Computed values

When ordered AgAlSe0.5S1.5 (C2, No. 5) is calculated with GGA-PBEsol, the computed bandgap is 1.6 eV.